Simulation summary

Q: What does r²SCAN molecular dynamics give for the recoil ejection of Br from the surface of initially bare Si(100), with buckled dimers (p(2×2)), then modified (added HBr: 3.4 per nm²) (kick along the outward normal to the Br atom, which has 1 Br-Si bond to the surface and is outermost, 1.18 nm² cell at 0 K, one trajectory after a recoil of 5.01 eV)?
A: The out-of-plane kinetic energy of the bromine atom at 16.19 fs is 4.17 eV, the out-of-plane kinetic energy of the bromine atom at 33.79 fs is 3.00 eV, the out-of-plane kinetic energy of the bromine atom at 53.59 fs is 2.00 eV, the out-of-plane kinetic energy of the bromine atom at 77.79 fs is 1.19 eV and the out-of-plane kinetic energy of the bromine atom at 110.79 fs is 0.74 eV.

Q: What does optB88-vdW//PBE0-D3(BJ) give for the gas-phase reaction Al(C2H5)2F → Al(C2H5)F + C2H5 (remark: not checked against measurements)?
A: The enthalpy of reaction at 298 K is 295.5 kJ/mol.

Task: estimate the HSE06 on r²SCAN geometries result for a Zn atom (bonded to 4 O; 2.04 Å from the defect) at an O vacancy holding one H (charge +1; as H on metal; the missing O was bonded to 2 Ga and 1 Zn; nearest metals Zn at 2.0 Å, Ga at 2.5 Å, Ga at 3.3 Å, In at 3.6 Å and In at 3.7 Å) in InGaZnO4 (amorphous, low density, 4.75 g/cm³) (remark: such values missed their lab check; a learned potential made the glass; includes a lasting rearrangement of the glass).
Answer: C_Q (e²qQ/h) of ⁶⁷Zn -33.4 MHz

Task: estimate the LAK on r²SCAN geometries result for SnO2 (P42/mnm) doped on the Sn site at an atomic ratio Ge/(Ge+Sn) of 6.25% (1.7×10²¹ cm⁻³) (periodically repeated neutral dopants, lattice constants fixed at the undoped r2SCAN values, no SOC) (remark: not checked against measurements).
Answer: VBM shift upon doping, with host-core alignment 0.083 eV, unfolded spectral weight of the valence band maximum 97 %, Ge character at the top of the valence band 0.0 %, doping-induced conduction band edge shift (aligned at the host cores) -0.130 eV, fraction of spectral weight preserved at the conduction band edge 99 % and Ge character of the CBM 4.5 %

Q: What does r²SCAN+rVV10//rev-vdW-DF2 give for CHNH2 adsorbed on the Co/Si termination of CoSi2(110) (remark: the same calculation in rev-vdW-DF2 missed its lab check)?
A: The E_form (ref. CH4(g), NH3(g), H2(g)) is 0.78 eV.

Task: estimate the B2GP-PLYP-D3(BJ)//ωB97X-D3(BJ) result for AlCl(NH2)2 → AlCl(NH2) + NH2 (gas phase) (remark: not checked against measurements).
Answer: bond strength (BDE, 0 K) 4.54 eV

Q: What does r²SCAN+rVV10 give for Al0.83Sc0.17N (wurtzite), In content 8.33% of cation sites (stress-free, Al36Sc8In4N48 SQS supercell, one configuration)?
A: The mean net Bader charge of Al is 2.49 e, the mean net Bader charge of In is 1.54 e, the mean net Bader charge of Sc is 1.89 e and the mean net Bader charge of N is -2.31 e.

Task: estimate the r²SCAN+rVV10 result for an N atom (in C8H25N4Sn; bonded to 2 C and Sn; accepting an H bond from O) of reacted Sn(NMe2)4 (turned into C8H25N4Sn (with H from the slab, on Hf and O)) on a-HfO2 with OH coverage of 6.7 nm⁻² (adsorbed at an areal density of 0.84/nm²) (remark: one small patch, and a learned potential made the glass; other products may be lower).
Answer: d_min(N–C) 1.45 angstrom, longest N–C bond length 1.46 angstrom, internuclear distance of the nitrogen-tin bond 2.15 angstrom, d(H···A) of the H-bond accepted from O 1.89 angstrom and height relative to the topmost heavy atom of the surface before adsorption 0.5 angstrom

Q: What does r2SCAN meta-GGA give for cubic zinc-blende GaN with 8.33% of the cations substituted by B (stress-free, Ga44B4N48 SQS supercell, one configuration) (remark: not checked against measurements)?
A: The energy difference from the wurtzite phase, E − E_wurtzite is 11.3 meV per formula unit.

Task: estimate the r²SCAN+rVV10//rev-vdW-DF2 result for breakdown of CH3C(O)2CHC(CH3)O already adsorbed on molybdenum (321) into CH3C(CH)O* and CH3C(O)O* (remark: not checked against measurements).
Answer: reaction energy relative to isolated adsorbed species, without coadsorbate interactions -0.52 eV

Q: What does r²SCAN+rVV10 on rescaled rev-vdW-DF2 geometries give for Ga in place of one Al atom 5.5 Å below the Al-terminated γ-TiAl(110) surface (indices of the four-atom cell) (remark: the same calculation in rev-vdW-DF2 missed its lab check on pure metals; the slab may have a lower magnetic state)?
A: The reaction energy of Ga-for-Al substitution by GaH3 gas, with 3/2 H2(g) and solid Al as by-products is -1.75 eV.

Q: What does HSE06-D3(BJ)//r²SCAN+rVV10 give for the reaction SiH4(g) + Cl* → H* + SiH3Cl(g) (exchange with a surface group; the two bonds swap partners) at a surface Ge atom next to Si on Cl-covered Si(001)-2×1 (2.36 nm² cell) (remark: not checked against measurements; other bonds change too)?
A: The overall reaction energy, from separated reactants to separated products is -0.20 eV and the energy change from separated reactants to products still adsorbed on the surface is -0.20 eV.